First-principles data

Calculations on TmHg5 intermetallic (Cmmm) with r2SCAN+U yield an E(trivalent) − E(divalent) of -0.24 eV per ion and a volumetric shrinkage −ΔV/V on valence change from 2+ to 3+ of 6.4 %.